First-principles data

compound & system & theory & remark & nuclear quadrupole coupling constant C_Q of ¹⁷O [MHz] \\
\hline
amorphous InGaZnO4 of low density (5.24 g/cm³) & O atom (bonded to 2 In and 1 Ga at 1.89 to 2.18 Å), defect-free, quenched sample 3 & LAK on r²SCAN geometries & such values missed their lab check; a learned potential made the glass & 4.44 \\